First-principles data

V_O defect in amorphous InGaZnO$_{4}$ (mean over 3 sites with 1 In + 2 Ga + 1 Zn around the O site) was studied in HSE06 (remark: a learned potential made the glass; not checked against measurements), where its minimum activation energy for a single vacancy jump, charge state +2 equals 0.68 eV.